Relaxed structures from a DFT study of these cases:
- an O vacancy with added 2 F near the interface of Si4O5N2 on Si(001)
- an O vacancy near the interface of Si4O5N2 on Si(001)

They can include metastable forms and reference structures, such as a clean host or a free molecule. Learned potentials proposed many of the starting structures, and made any amorphous part.

A periodic cell (F2H6N22O53Si154), relaxed in r2SCAN:
237
Lattice="11.5491 0 0 0 11.5491 0 -0.5436 -0.5228 28.8671" pbc="T T T"
O 10.895 7.319 0.134
O 0.408 11.316 0.281
O 3.318 11.262 0.33
Si 4.38 7.571 0.473
Si 10.314 11.413 0.487
Si 2.201 3.57 0.627
Si 9.302 3.845 0.557
Si 4.971 11.239 0.609
Si 5.201 3.399 0.738
Si 9.464 7.46 0.993
Si 2.144 7.631 1.004
Si 1.854 11.339 1.11
O 5.501 7.867 1.625
Si 9.581 1.779 1.799
Si 1.779 5.54 2.001
Si 9.557 9.575 1.964
Si 5.491 1.503 2.069
Si 1.843 1.825 2.203
Si 9.418 5.526 2.216
Si 5.548 9.468 2.181
Si 1.798 9.437 2.407
Si 5.567 4.984 2.481
Si 7.626 1.686 3.263
Si 11.368 1.855 3.401
Si 11.42 5.553 3.438
Si 7.598 9.568 3.36
F 5.654 3.62 3.454
Si 11.325 9.454 3.536
Si 3.685 1.698 3.612
Si 3.563 5.584 3.557
Si 7.569 5.612 3.574
Si 3.727 9.492 3.69
Si 7.604 3.599 4.84
Si 11.364 7.492 4.828
Si 7.547 7.618 4.781
Si 7.572 11.425 4.78
Si 11.365 11.448 4.788
Si 11.401 3.689 4.87
Si 3.689 7.508 4.913
Si 3.664 3.653 4.964
Si 3.666 11.394 4.997
Si 9.489 3.67 6.237
Si 1.73 7.527 6.22
Si 5.647 7.532 6.21
Si 9.447 7.528 6.194
Si 1.694 11.407 6.229
Si 5.661 11.411 6.208
Si 9.468 11.416 6.181
Si 1.736 3.665 6.278
Si 5.661 3.658 6.258
Si 9.466 9.479 7.54
Si 1.734 1.742 7.617
Si 5.631 1.743 7.608
Si 9.474 1.746 7.598
Si 1.744 5.617 7.605
Si 5.656 5.608 7.587
Si 9.446 5.615 7.582
Si 1.713 9.473 7.551
Si 5.623 9.474 7.555
Si 3.685 1.732 8.932
Si 3.701 5.625 8.937
Si 3.657 9.488 8.88
Si 7.544 9.482 8.919
Si 11.372 9.484 8.932
Si -0.166 1.733 8.978
Si 7.545 1.739 8.955
Si 7.546 5.62 8.971
Si 11.369 5.626 8.966
Si 3.664 -0.181 10.299
Si 7.53 -0.173 10.335
Si -0.165 3.669 10.3
Si 3.689 3.661 10.268
Si 7.527 3.665 10.285
Si -0.163 7.585 10.298
Si 3.664 7.591 10.267
Si 7.539 7.577 10.293
Si -0.161 -0.179 10.351
Si 1.777 3.644 11.645
Si 9.444 3.63 11.623
Si 5.601 3.675 11.636
Si 9.468 7.605 11.643
Si 5.588 7.656 11.618
Si 1.777 -0.183 11.712
Si 5.57 -0.168 11.674
Si 9.459 -0.166 11.701
Si 1.757 7.557 11.673
Si 9.484 5.604 12.843
Si 5.539 5.689 12.851
Si 5.565 1.752 13.025
Si 1.759 5.577 12.968
Si 1.752 1.749 13.074
Si 9.445 1.754 13.067
Si 1.811 9.454 13.1
Si 5.618 9.518 13.122
Si 9.45 9.488 13.092
Si 7.518 5.769 14.043
Si -0.213 5.433 14.252
Si 3.696 5.668 14.314
Si -0.182 1.705 14.448
Si 7.48 1.721 14.389
Si 3.678 1.809 14.448
Si -0.149 9.416 14.41
Si 3.718 9.456 14.541
Si 7.556 9.622 14.525
Si 7.324 3.856 15.289
Si -0.128 7.358 15.53
Si 7.525 7.544 15.591
Si -0.184 -0.24 15.816
Si 3.736 -0.103 15.826
Si -0.267 3.611 15.84
Si 3.61 3.805 15.755
Si 3.731 7.469 15.879
Si 7.619 -0.016 16.063
Si 9.063 3.859 16.75
Si 5.62 4.445 16.803
Si 9.482 7.083 16.773
Si 5.774 6.796 16.948
Si 1.68 6.879 16.932
Si 1.746 0.178 17.029
H 1.73 1.677 17.038
Si 1.697 4.373 17.065
Si 5.58 -0.042 17.318
N 9.278 5.429 17.412
Si 9.677 -0.037 17.475
O 8.299 2.761 17.783
O 1.361 7.847 18.23
O 5.358 10.111 18.22
N 5.648 1.347 18.432
O 6.037 3.958 18.353
N 9.764 7.636 18.413
O 10.239 1.129 18.521
O 6.268 6.977 18.508
O 9.468 10.239 18.462
Si 6.897 2.603 18.61
O 1.97 3.715 18.552
Si 9.689 6.008 18.946
Si 1.836 -0.049 19.363
Si 9.376 8.938 19.419
O 11.122 5.44 19.454
N 3.552 -0.1 19.618
O 3.402 8.671 19.57
Si 4.417 9.941 19.559
Si 1.793 8.378 19.689
Si 4.534 1.323 19.791
Si 7.123 7.065 19.883
Si 10.855 1.333 20.028
N 1.035 1.492 19.955
Si 1.913 3.043 20.03
N 7.786 8.668 20.008
O 7.399 2.327 20.114
N 8.47 5.925 20.119
N 1.171 9.995 20.05
N 3.477 2.532 20.563
O 1.341 7.105 20.679
O 7.547 -0.296 20.794
Si 0.431 5.703 20.812
O 10.357 9.029 20.762
O 5.401 9.707 20.82
O 10.576 0 20.889
O 10.136 2.513 20.887
H 6.132 6.838 20.935
O 1.315 4.299 20.975
Si 7.007 9.751 21.063
Si 7.04 1.189 21.235
Si -0.123 10.207 21.169
N 5.36 1.165 21.345
Si 8.996 5.65 21.725
N 10.73 5.873 22.019
H 2.893 0.535 22.081
Si 3.87 1.626 22.065
O 8.605 4.162 22.224
Si 9.242 2.681 22.256
O 7.993 1.651 22.456
O 8.089 6.703 22.559
O 7.319 9.287 22.598
O 0.519 10.418 22.651
O 5.633 7.447 23.345
Si 7.221 7.834 23.309
O 3.933 2.078 23.63
O 10.168 2.467 23.553
H 1.293 4.836 23.706
Si 10.938 6.195 23.7
O 10.75 7.784 24.019
Si 0.989 10.925 24.143
O 2.5 -0.041 24.345
H 7.048 4.42 24.328
N 0.85 5.528 24.296
O 3.205 8.107 24.293
O 9.641 5.562 24.463
O 0.047 0.588 24.633
Si 4.69 7.55 24.657
Si 3.568 1.064 24.892
Si 10.476 1.702 24.938
N 7.818 7.777 24.916
N 0.845 9.502 25.077
N 7.093 4.994 25.159
Si 8.371 6.118 25.308
Si 10.873 8.781 25.298
O 4.911 0.305 25.389
O 4.587 6.077 25.364
O 9.769 9.95 25.401
Si 2.175 8.542 25.493
O 9.201 0.957 25.606
N 5.357 8.673 25.778
Si 1.344 5.602 25.949
O 10.981 2.829 25.967
Si 7.037 8.864 26.024
N 7.266 10.584 26.011
O 3.013 1.974 26.108
Si 5.715 5.189 26.152
O 1.821 7.129 26.219
Si 8.893 11.044 26.232
O 2.464 4.501 26.34
O 2.933 9.508 26.533
Si 5.932 -0.035 26.623
N 5.09 3.698 26.729
O 10.855 7.929 26.669
N 8.844 6.181 26.937
Si 3.391 3.321 26.962
N 0.002 5.294 26.993
Si 4.405 9.208 27.089
O 6.503 1.342 27.256
Si -0.395 3.653 27.338
O 6.261 6.049 27.44
Si 10.438 6.537 27.399
O 7.413 8.402 27.544
N 5.084 10.596 27.84
O 9.231 11.012 27.823
Si 6.09 2.798 27.867
Si 7.603 6.82 27.946
O 4.237 8.021 28.144
O 0.723 2.853 28.175
O 9.906 3.644 28.335
O 7.451 3.462 28.442
H 1.09 7.372 28.518
N 3.184 3.025 28.679
F 4.093 5.568 28.816

A periodic cell (F2H6N22O53Si154), relaxed in r2SCAN:
237
Lattice="11.5491 0 0 0 11.5491 0 -0.5436 -0.5228 28.8671" pbc="T T T"
F 4.409 6.24 0.143
O 10.847 7.205 0.149
O 3.158 11.545 0.171
O 0.342 11.427 0.285
Si 4.206 7.819 0.465
Si 4.779 11.367 0.509
Si 10.256 11.437 0.522
Si 2.227 3.653 0.644
Si 9.31 3.844 0.571
Si 5.268 3.526 0.827
Si 1.966 7.768 0.911
Si 9.427 7.441 1.004
Si 1.784 11.486 1.09
F 6.342 6.701 1.452
Si 9.534 1.79 1.83
Si 5.077 9.439 1.881
Si 5.486 1.571 2.037
Si 1.799 5.645 1.959
Si 9.681 9.547 1.987
Si 1.819 1.928 2.236
Si 5.748 5.377 2.242
O 6.685 9.464 2.172
Si 9.392 5.505 2.252
Si 1.79 9.541 2.375
Si 7.566 1.634 3.259
Si 11.341 1.875 3.421
Si 3.707 5.645 3.429
Si 11.442 5.566 3.417
Si 7.792 9.456 3.382
Si 3.72 1.742 3.576
Si 11.389 9.477 3.571
Si 7.571 5.423 3.682
Si 3.68 9.489 3.701
Si 11.369 -0.082 4.807
Si 3.748 3.718 4.845
Si 7.585 7.511 4.802
Si 11.399 7.489 4.827
Si 7.572 11.35 4.771
Si 7.578 3.457 4.869
Si 11.404 3.711 4.867
Si 3.713 7.495 4.904
Si 3.685 11.423 4.967
Si 5.653 3.64 6.226
Si 9.49 3.63 6.242
Si 1.8 3.683 6.205
Si 1.76 7.51 6.218
Si 5.67 7.526 6.205
Si 9.483 7.502 6.205
Si 1.72 11.42 6.217
Si 5.666 11.384 6.199
Si 9.468 11.405 6.184
Si 1.739 9.472 7.531
Si 9.478 9.464 7.536
Si 5.631 1.725 7.586
Si 9.492 1.725 7.612
Si 1.774 1.766 7.583
Si 1.772 5.599 7.591
Si 5.667 5.595 7.567
Si 9.458 5.587 7.582
Si 5.633 9.459 7.558
Si 3.7 1.724 8.927
Si 7.546 1.738 8.944
Si 3.72 5.606 8.931
Si -0.154 9.476 8.915
Si 3.668 9.476 8.879
Si 7.557 9.475 8.916
Si -0.129 1.733 8.959
Si -0.159 5.595 8.952
Si 7.553 5.61 8.963
Si -0.134 -0.184 10.333
Si 7.538 -0.175 10.327
Si 3.704 3.65 10.269
Si -0.148 3.654 10.301
Si 7.534 3.659 10.282
Si -0.147 7.568 10.276
Si 3.676 7.576 10.261
Si 7.546 7.568 10.287
Si 3.675 11.359 10.295
Si 1.792 3.632 11.646
Si 9.455 3.621 11.616
Si 5.613 3.668 11.639
Si 5.597 7.648 11.617
Si 9.482 7.595 11.628
Si 1.79 -0.192 11.71
Si 5.58 -0.174 11.671
Si 9.477 -0.165 11.682
Si 1.766 7.543 11.665
Si 9.495 5.597 12.835
Si 5.547 5.682 12.853
Si 5.574 1.744 13.026
Si 1.767 5.568 12.966
Si 1.762 1.739 13.074
Si 9.455 1.746 13.062
Si 1.82 9.443 13.095
Si 5.626 9.512 13.119
Si 9.463 9.485 13.076
Si 7.53 5.762 14.039
Si -0.206 5.426 14.25
Si 3.702 5.662 14.314
Si -0.174 1.699 14.448
Si 7.491 1.714 14.388
Si 3.686 1.803 14.449
Si -0.142 9.411 14.406
Si 3.725 9.45 14.539
Si 7.568 9.619 14.517
Si 7.333 3.85 15.288
Si -0.122 7.353 15.528
Si 7.535 7.54 15.585
Si -0.181 -0.244 15.816
Si 3.739 -0.108 15.828
Si -0.263 3.605 15.84
Si 3.614 3.8 15.756
Si 3.736 7.465 15.878
Si 7.623 -0.02 16.066
Si 9.066 3.853 16.755
Si 5.626 4.441 16.8
Si 9.488 7.078 16.774
Si 5.782 6.793 16.941
Si 1.684 6.874 16.933
Si 1.748 0.173 17.032
H 1.734 1.672 17.04
Si 1.7 4.368 17.069
Si 5.579 -0.043 17.324
N 9.283 5.424 17.413
Si 9.681 -0.038 17.481
O 8.299 2.758 17.789
O 1.362 7.84 18.231
O 5.354 10.109 18.22
N 5.646 1.343 18.444
O 6.038 3.955 18.351
N 9.765 7.633 18.414
O 10.235 1.127 18.532
O 6.277 6.978 18.499
O 9.474 10.235 18.464
Si 6.896 2.601 18.617
O 1.968 3.71 18.557
Si 9.688 6.005 18.948
Si 1.833 -0.052 19.368
Si 9.378 8.935 19.421
O 11.118 5.438 19.462
N 3.549 -0.102 19.624
O 3.4 8.667 19.57
Si 4.413 9.939 19.56
Si 1.79 8.374 19.691
Si 4.529 1.322 19.804
Si 7.123 7.066 19.881
Si 10.851 1.327 20.041
N 1.03 1.488 19.96
Si 1.907 3.04 20.037
N 7.786 8.67 20.007
O 7.394 2.329 20.123
N 8.468 5.926 20.12
N 1.168 9.991 20.052
N 3.469 2.528 20.573
O 1.337 7.103 20.683
O 7.539 -0.292 20.797
Si 0.425 5.702 20.822
O 10.359 9.022 20.766
O 5.398 9.705 20.819
O 10.573 -0.009 20.897
O 10.136 2.503 20.909
H 6.126 6.84 20.926
O 1.308 4.297 20.981
Si 7.004 9.752 21.062
Si 7.033 1.19 21.245
Si -0.122 10.2 21.176
N 5.353 1.171 21.361
Si 8.99 5.65 21.728
N 10.724 5.876 22.028
H 2.9 0.522 22.097
Si 3.859 1.629 22.081
O 8.596 4.162 22.221
Si 9.233 2.682 22.272
O 7.986 1.649 22.466
O 8.075 6.701 22.555
O 7.309 9.285 22.596
O 0.526 10.411 22.656
O 5.613 7.438 23.324
Si 7.202 7.83 23.302
O 3.886 2.105 23.641
O 10.14 2.482 23.585
H 1.277 4.828 23.717
Si 10.925 6.192 23.715
O 10.729 7.779 24.046
Si 0.966 10.925 24.158
H 7.003 4.441 24.316
N 0.838 5.523 24.308
O 3.174 8.096 24.288
O 2.463 -0.01 24.379
O 9.621 5.556 24.465
O -0.003 0.572 24.625
Si 4.671 7.555 24.637
Si 3.537 1.097 24.915
N 7.8 7.779 24.907
Si 10.451 1.699 24.96
N 0.813 9.501 25.091
N 7.067 4.998 25.157
Si 8.348 6.117 25.305
Si 10.843 8.778 25.328
O 4.898 0.346 25.375
O 4.578 6.09 25.364
O 9.741 9.949 25.448
Si 2.147 8.538 25.491
O 9.178 0.963 25.644
N 5.343 8.717 25.713
O 10.985 2.805 25.997
Si 1.334 5.602 25.962
Si 7.017 8.877 26.003
N 7.235 10.602 26.02
O 3.01 1.997 26.155
Si 5.697 5.201 26.162
O 1.785 7.136 26.228
Si 8.86 11.05 26.265
O 2.469 4.522 26.372
O 2.908 9.515 26.518
Si 5.895 -0.015 26.621
O 10.813 7.919 26.696
N 5.085 3.713 26.761
N 8.809 6.173 26.936
Si 3.393 3.346 27.013
N -0.016 5.284 26.994
Si 4.392 9.206 27.041
O 6.441 1.347 27.307
Si -0.37 3.639 27.357
Si 10.404 6.508 27.404
O 6.239 6.036 27.461
O 7.373 8.403 27.525
N 5.016 10.611 27.814
Si 6.099 2.83 27.899
Si 7.574 6.828 27.95
O 9.156 11.012 27.864
O 4.255 7.911 27.966
O 0.808 2.886 28.155
O 7.506 3.46 28.397
O 9.973 3.592 28.403
H 0.819 7.598 28.49
N 3.237 3.094 28.75

A periodic cell (F2H6N22O53Si154), relaxed in r2SCAN:
237
Lattice="11.5491 0 0 0 11.5491 0 -0.5436 -0.5228 28.8671" pbc="T T T"
O 10.857 7.25 0.148
O 0.393 11.349 0.301
O 3.303 11.305 0.329
Si 4.223 7.647 0.429
Si 10.296 11.412 0.498
Si 2.224 3.598 0.634
Si 9.313 3.845 0.571
Si 4.954 11.26 0.603
Si 5.248 3.373 0.812
Si 9.422 7.427 0.994
Si 2.016 7.714 0.959
F 6.584 6.111 1.059
Si 1.843 11.38 1.123
O 5.177 7.958 1.711
Si 9.568 1.78 1.81
Si 1.821 5.588 1.972
Si 9.541 9.554 1.952
Si 5.51 1.498 2.093
Si 1.85 1.864 2.212
Si 5.793 5.218 2.178
Si 5.463 9.529 2.198
Si 9.402 5.5 2.256
Si 1.776 9.481 2.425
Si 7.601 1.657 3.268
Si 7.562 9.512 3.328
Si 11.368 1.857 3.403
Si 3.76 5.639 3.389
Si 11.45 5.555 3.415
Si 11.301 9.464 3.539
Si 3.724 1.739 3.596
Si 7.564 5.442 3.674
Si 3.692 9.56 3.731
Si 3.764 3.731 4.833
Si 7.537 7.546 4.763
Si 11.377 7.488 4.812
Si 7.559 11.373 4.768
Si 11.355 11.452 4.791
Si 7.595 3.483 4.875
Si 11.421 3.696 4.854
Si 3.727 7.511 4.863
Si 3.657 -0.092 5.023
Si 5.661 3.643 6.224
Si 9.507 3.629 6.237
Si 1.812 3.689 6.195
Si 1.762 7.52 6.177
Si 5.654 7.531 6.199
Si 9.451 7.507 6.169
Si 1.684 11.427 6.234
Si 5.662 11.4 6.209
Si 9.458 11.401 6.175
Si 1.737 9.466 7.522
Si 9.473 9.458 7.522
Si 5.636 1.736 7.594
Si 9.491 1.723 7.604
Si 1.763 1.779 7.584
Si 1.773 5.614 7.567
Si 5.669 5.6 7.56
Si 9.45 5.595 7.56
Si 5.632 9.464 7.554
Si 3.697 1.728 8.923
Si 7.552 1.743 8.945
Si -0.161 5.609 8.93
Si 3.717 5.613 8.918
Si -0.157 9.471 8.904
Si 3.666 9.48 8.872
Si 7.557 9.475 8.909
Si -0.135 1.742 8.959
Si 7.555 5.611 8.955
Si -0.132 -0.185 10.322
Si 7.542 -0.175 10.321
Si -0.153 3.668 10.289
Si 3.702 3.657 10.259
Si 7.537 3.664 10.28
Si -0.146 7.57 10.27
Si 3.679 7.58 10.253
Si 7.55 7.569 10.28
Si 3.676 11.361 10.289
Si 1.789 3.639 11.636
Si 9.457 3.629 11.613
Si 5.612 3.671 11.63
Si 5.601 7.648 11.609
Si 9.485 7.596 11.623
Si 1.791 -0.191 11.703
Si 5.583 -0.173 11.664
Si 9.481 -0.165 11.676
Si 1.769 7.546 11.658
Si 9.499 5.602 12.835
Si 5.551 5.684 12.847
Si 5.577 1.746 13.018
Si 1.771 5.571 12.96
Si 1.764 1.742 13.064
Si 9.461 1.748 13.054
Si 1.824 9.444 13.089
Si 5.631 9.512 13.113
Si 9.468 9.485 13.07
Si 7.533 5.765 14.036
Si -0.2 5.428 14.247
Si 3.707 5.663 14.309
Si -0.169 1.7 14.442
Si 7.496 1.716 14.38
Si 3.69 1.804 14.441
Si -0.137 9.411 14.4
Si 3.731 9.45 14.534
Si 7.574 9.618 14.512
Si 7.341 3.851 15.283
Si -0.115 7.354 15.526
Si 7.542 7.541 15.583
Si 3.622 3.8 15.75
Si -0.173 -0.244 15.81
Si 3.746 -0.108 15.821
Si -0.255 3.606 15.836
Si 3.743 7.465 15.875
Si 7.631 -0.02 16.058
Si 9.075 3.853 16.75
Si 5.634 4.44 16.795
Si 9.495 7.078 16.772
Si 5.79 6.793 16.94
Si 1.692 6.875 16.93
Si 1.756 0.17 17.028
H 1.742 1.669 17.037
Si 1.71 4.368 17.065
Si 5.589 -0.045 17.317
N 9.291 5.423 17.411
Si 9.69 -0.041 17.474
O 8.309 2.756 17.781
O 1.373 7.842 18.23
O 5.366 10.107 18.214
O 6.048 3.953 18.345
N 5.657 1.341 18.435
N 9.776 7.631 18.411
O 10.248 1.123 18.524
O 6.287 6.973 18.499
O 9.483 10.233 18.459
Si 6.907 2.598 18.61
O 1.982 3.709 18.552
Si 9.7 6.004 18.946
Si 1.845 -0.055 19.364
Si 9.389 8.934 19.418
O 11.13 5.437 19.458
N 3.562 -0.105 19.618
O 3.413 8.666 19.567
Si 4.427 9.937 19.556
Si 1.804 8.373 19.689
Si 4.542 1.319 19.797
Si 7.135 7.064 19.88
Si 10.865 1.326 20.032
N 1.044 1.486 19.954
Si 1.921 3.038 20.032
N 7.798 8.667 20.005
O 7.406 2.326 20.115
N 8.481 5.925 20.12
N 1.182 9.99 20.054
N 3.484 2.525 20.569
O 1.351 7.1 20.68
O 7.556 -0.296 20.793
Si 0.439 5.699 20.817
O 10.37 9.023 20.762
O 5.412 9.704 20.816
O 10.589 -0.007 20.895
O 10.146 2.505 20.893
H 6.139 6.838 20.927
O 1.323 4.295 20.975
Si 7.019 9.749 21.061
Si 7.049 1.187 21.237
Si -0.111 10.199 21.176
N 5.369 1.163 21.352
Si 9.005 5.649 21.729
N 10.741 5.871 22.027
H 2.909 0.521 22.089
Si 3.876 1.62 22.074
O 8.614 4.159 22.22
Si 9.252 2.679 22.261
O 8.002 1.649 22.458
O 8.088 6.7 22.555
O 7.329 9.284 22.595
O 0.53 10.405 22.661
O 5.628 7.457 23.338
Si 7.22 7.831 23.307
O 3.922 2.081 23.638
O 10.172 2.468 23.563
H 1.323 4.855 23.717
Si 10.944 6.185 23.713
O 10.751 7.773 24.037
Si 0.987 10.916 24.158
H 7.055 4.394 24.311
N 0.856 5.522 24.317
O 3.197 8.106 24.301
O 2.493 -0.035 24.368
O 9.638 5.551 24.461
O 0.037 0.576 24.636
Si 4.686 7.548 24.653
Si 3.565 1.071 24.908
Si 10.473 1.696 24.947
N 7.814 7.768 24.913
N 7.083 4.979 25.134
N 0.84 9.493 25.097
O 4.575 6.062 25.333
Si 8.361 6.103 25.302
Si 10.868 8.769 25.318
O 4.916 0.312 25.383
O 9.765 9.939 25.419
Si 2.173 8.535 25.509
O 9.194 0.95 25.606
N 5.356 8.676 25.772
O 10.978 2.813 25.987
Si 1.353 5.593 25.972
Si 7.038 8.861 26.021
N 7.262 10.584 26.013
O 3.031 1.975 26.139
Si 5.706 5.183 26.13
O 1.83 7.123 26.246
Si 8.888 11.04 26.239
O 2.471 4.492 26.372
O 2.931 9.505 26.546
Si 5.935 -0.021 26.621
O 10.84 7.912 26.688
N 5.098 3.705 26.768
N 8.831 6.157 26.931
Si 3.406 3.32 27.007
N 0.002 5.283 27.003
Si 4.414 9.227 27.082
O 6.506 1.351 27.258
Si -0.375 3.639 27.352
O 6.246 6.092 27.37
Si 10.421 6.511 27.407
O 7.429 8.405 27.539
N 5.076 10.623 27.839
O 9.222 11.018 27.832
Si 6.108 2.803 27.894
Si 7.589 6.814 27.934
O 0.782 2.86 28.158
O 4.29 8.057 28.159
O 7.491 3.458 28.421
O 9.957 3.615 28.386
H 0.898 7.528 28.52
N 3.227 3.012 28.733
F 3.863 5.636 28.75

A periodic cell (F2H6N22O53Si154, charge +2), relaxed in r2SCAN:
237
Lattice="11.5491 0 0 0 11.5491 0 -0.5436 -0.5228 28.8671" pbc="T T T"
O 11.148 7.382 0.229
O 0.39 11.376 0.229
O 3.303 11.285 0.311
Si 10.305 11.48 0.478
Si 2.169 3.519 0.645
Si 9.327 3.87 0.567
Si 4.953 11.252 0.583
F 6.26 5.846 0.842
Si 5.184 3.251 0.858
Si 1.32 7.502 0.905
Si 9.556 7.54 1.137
Si 1.828 11.326 1.071
O 5.876 8 1.369
Si 9.572 1.812 1.817
Si 1.728 5.47 2.004
Si 9.579 9.671 2.017
Si 5.492 1.409 2.128
Si 5.577 9.499 2.054
Si 1.833 1.783 2.215
Si 9.412 5.516 2.245
Si 5.648 5.06 2.279
Si 1.688 9.364 2.285
Si 7.595 1.672 3.264
Si 11.363 1.84 3.419
Si 3.657 5.604 3.413
Si 7.566 9.569 3.355
Si 11.409 5.52 3.494
Si 3.7 9.369 3.508
Si 3.697 1.668 3.601
Si 7.519 5.504 3.612
Si 11.328 9.48 3.59
Si 7.574 3.526 4.835
Si 3.727 3.667 4.836
Si 11.356 7.486 4.839
Si 7.517 7.578 4.756
Si 7.571 11.408 4.793
Si 11.364 11.457 4.828
Si 11.391 3.653 4.898
Si 3.697 7.471 4.86
Si 3.649 11.291 4.891
Si 5.643 3.638 6.202
Si 9.465 3.621 6.245
Si 1.793 3.661 6.216
Si 1.744 7.502 6.192
Si 5.634 7.519 6.189
Si 9.423 7.5 6.179
Si 1.724 11.372 6.207
Si 5.625 11.352 6.161
Si 9.46 11.395 6.198
Si 5.603 1.705 7.55
Si 1.723 9.444 7.535
Si 5.613 9.448 7.548
Si 9.453 9.448 7.534
Si 1.777 1.731 7.57
Si 9.466 1.716 7.614
Si 1.761 5.593 7.577
Si 5.648 5.586 7.552
Si 9.43 5.586 7.567
Si -0.138 1.72 8.942
Si 3.692 1.717 8.922
Si 7.514 1.714 8.929
Si 3.705 5.602 8.923
Si 11.372 5.595 8.933
Si 3.654 9.466 8.878
Si 7.533 9.459 8.913
Si 11.374 9.455 8.911
Si 7.531 5.596 8.954
Si -0.158 3.646 10.281
Si 3.691 3.645 10.262
Si 7.512 3.641 10.267
Si -0.161 7.554 10.276
Si 3.667 7.567 10.26
Si 7.53 7.553 10.283
Si -0.15 11.353 10.322
Si 3.666 11.351 10.291
Si 7.517 11.358 10.323
Si 1.777 3.629 11.638
Si 9.441 3.608 11.598
Si 5.599 3.66 11.635
Si 5.586 7.636 11.618
Si 9.467 7.581 11.624
Si 1.776 -0.199 11.702
Si 5.567 -0.185 11.673
Si 9.461 -0.177 11.674
Si 1.756 7.534 11.662
Si 9.481 5.583 12.829
Si 5.537 5.671 12.853
Si 5.564 1.737 13.024
Si 1.757 5.561 12.965
Si 1.751 1.733 13.068
Si 9.444 1.737 13.052
Si 1.811 9.436 13.089
Si 5.617 9.501 13.12
Si 9.451 9.473 13.07
Si 7.52 5.753 14.04
Si -0.218 5.419 14.246
Si 3.693 5.654 14.315
Si -0.186 1.693 14.442
Si 7.483 1.71 14.384
Si 3.677 1.796 14.447
Si -0.152 9.401 14.398
Si 3.716 9.442 14.539
Si 7.56 9.608 14.516
Si 7.328 3.844 15.293
Si -0.131 7.347 15.528
Si 7.527 7.53 15.589
Si -0.183 -0.254 15.808
Si 3.738 -0.115 15.827
Si -0.27 3.6 15.837
Si 3.609 3.792 15.757
Si 3.729 7.458 15.879
Si 7.619 -0.028 16.059
Si 9.064 3.85 16.76
Si 5.62 4.435 16.806
Si 9.481 7.074 16.78
Si 1.677 6.87 16.933
Si 1.746 0.172 17.025
H 1.727 1.672 17.028
Si 5.774 6.788 16.951
Si 1.693 4.368 17.062
Si 5.581 -0.052 17.326
N 9.278 5.42 17.428
Si 9.678 -0.046 17.468
O 8.301 2.751 17.791
O 1.361 7.827 18.241
O 5.356 10.107 18.235
N 5.652 1.336 18.445
O 6.038 3.95 18.355
N 9.754 7.634 18.422
O 10.246 1.123 18.509
O 6.265 6.976 18.515
O 9.462 10.241 18.47
Si 6.899 2.597 18.617
O 1.954 3.726 18.559
Si 9.682 6.009 18.959
Si 1.836 -0.046 19.36
Si 9.373 8.942 19.425
O 11.105 5.443 19.491
N 3.549 -0.1 19.635
O 3.397 8.669 19.585
Si 4.412 9.94 19.571
Si 1.788 8.376 19.694
Si 4.533 1.323 19.798
Si 7.116 7.074 19.889
Si 10.855 1.337 20.015
N 1.034 1.495 19.955
Si 1.907 3.048 20.031
N 7.785 8.672 20.026
N 1.166 9.997 20.05
O 7.399 2.328 20.127
N 8.464 5.939 20.143
N 3.475 2.542 20.562
O 1.329 7.112 20.702
O 7.542 -0.295 20.828
Si 0.432 5.705 20.833
O 10.352 9.037 20.776
O 5.393 9.704 20.84
O 10.573 0.013 20.894
O 10.13 2.522 20.869
O 1.312 4.301 20.994
H 6.14 6.851 20.959
Si 6.998 9.753 21.074
Si 7.035 1.195 21.249
Si -0.126 10.219 21.162
N 5.355 1.177 21.363
Si 8.997 5.648 21.735
H 2.886 0.569 22.11
Si 3.865 1.658 22.066
N 10.728 5.872 22.06
Si 9.242 2.684 22.235
O 8.611 4.167 22.247
O 7.999 1.657 22.468
O 8.12 6.684 22.633
O 7.304 9.276 22.62
O 0.522 10.44 22.654
Si 7.234 7.827 23.32
O 5.654 7.4 23.393
O 10.185 2.488 23.533
O 3.917 2.135 23.637
H 1.272 4.804 23.719
Si 10.937 6.184 23.732
O 10.749 7.769 24.099
Si 0.997 10.959 24.131
N 0.855 5.508 24.316
O 3.22 8.128 24.304
O 2.499 0.005 24.378
O 0.05 0.607 24.648
O 9.655 5.568 24.573
Si 4.706 7.602 24.674
H 7.214 4.244 24.804
Si 3.575 1.116 24.889
Si 10.491 1.736 24.915
N 7.823 7.808 24.957
N 0.853 9.534 25.076
Si 10.891 8.822 25.322
O 4.924 0.348 25.363
N 7.114 5.075 25.375
Si 8.405 6.198 25.376
O 9.77 9.973 25.441
O 4.597 6.169 25.498
Si 2.177 8.571 25.489
O 9.214 1.01 25.608
N 5.38 8.744 25.766
O 10.989 2.876 25.945
Si 1.373 5.613 25.949
Si 7.052 8.951 26.01
N 7.274 10.657 25.995
Si 8.902 -0.445 26.23
O 3.088 2.016 26.154
Si 5.684 5.246 26.247
O 1.81 7.153 26.205
O 2.484 4.525 26.395
O 2.93 9.532 26.537
Si 5.93 0.028 26.602
O 10.885 7.999 26.736
N 5.089 3.807 26.905
Si 3.388 3.345 27.049
N 0.024 5.314 27.01
N 8.878 6.278 27.043
Si 4.411 9.266 27.069
O 6.487 1.409 27.244
Si -0.382 3.658 27.329
Si 10.518 6.579 27.399
O 7.436 8.527 27.563
O 6.154 6.301 27.668
O 9.19 -0.476 27.831
N 5.08 10.656 27.822
Si 6.09 2.808 27.971
O 0.743 2.849 28.148
Si 7.74 7.016 28.053
O 4.25 8.046 28.1
O 9.922 3.678 28.333
O 7.457 3.505 28.477
H 1.46 7.18 28.487
N 3.189 3.011 28.764
F 3.639 5.815 28.769
Si 4.899 6.781 28.845
